Calculated properties

DFT-PBEsol predicts that Mg4Ca2TeS5 [C2/m] has a one-third of the trace of the high-frequency dielectric tensor of 6.021 and a directionally averaged long-wavelength refractive index of 2.454. DFT-PBEsol gives BiCdS2Br [C2/m] a one-third of the trace of the high-frequency dielectric tensor of 9.090 and a directionally averaged long-wavelength refractive index of 3.015.